Compound; Symmetry; Case; Theory; Remark; Result
MgO; Fm-3m; Zr on Mg's site, in its lowest form at each charge; DD-r²SCAN; "the supercell may bias an open shell's anisotropy; not checked against measurements"; "lowest eigenvalue of the elastic dipole tensor in charge state +1, with the Fermi level at the VBM (positive for lattice expansion) 8.8 eV; intermediate principal value of the elastic dipole tensor (positive = expansive) for charge state +1, Fermi level at the VBM 11.9 eV; largest eigenvalue of the defect force-dipole tensor at charge +1, with the Fermi level at the valence band edge (positive when the defect expands the lattice) 11.9 eV"
bixbyite In₂O₃; Ia-3; Os_In, in its lowest form at each charge; DD-r²SCAN; "the supercell may bias an open shell's anisotropy; not checked against measurements"; "lowest eigenvalue of the elastic dipole tensor in charge state +2, with the Fermi level at the VBM (positive for lattice expansion) -4.8 eV; intermediate principal value of the elastic dipole tensor (positive = expansive) for charge state +2, Fermi level at the VBM -4.8 eV; largest eigenvalue of the defect force-dipole tensor at charge +2, with the Fermi level at the valence band edge (positive when the defect expands the lattice) -1.2 eV"
gaseous Te(OH); -; -; PBE0-D3(BJ); -; "Te-O bond length (central atom to ligand) 1.952 Å; IAO partial charge of the central Te atom 0.37 e; q_Bader(Te), central atom 0.52 e"
glassy SiO₂; -; one Ne atom, at one cell's lowest site, centred 2.95 Å from the nearest atom of the undisturbed glass, closest contact Ne to O 2.97 Å, at rest; r²SCAN+rVV10; a learned potential made the glass; "highest harmonic vibrational wavenumber of the guest in the rigid glass 80 1/cm; 2nd largest harmonic wavenumber of the guest species with the host immobilized 50 1/cm; rigid-host harmonic frequency ω of guest mode 3 (in descending order of frequency) 40 1/cm"